Calculated properties

low-cristobalite SiO<sub>2</sub>(101) (single-silanol coverage: 4.9 nm⁻²), band of the Hf-N stretch of NH bonded to Hf and N (mixed with the motion of the slab's own bonds; one mode per cell) at the reacting site after the step O-HfCl3* + Me2NNH2 → O-HfCl2(NHNMe2)* + HCl (earlier: HfCl4 binds at O-H and loses Cl as HCl), cell area 1.6 nm² by r²SCAN+rVV10 (remark: not checked against measurements; the product may have lower forms; less sure, as it couples to atoms that were held) → out-of-plane IR intensity per cell 10 km/mol